First-principles data

[r²SCAN] cubic Cu (copper) (space group #225), Cu-site Mg at the (111) ESF (remark: this method missed its lab check): change in fault energy per 1% of sites, estimated for a dilute random solid solution = -3.0 mJ/m²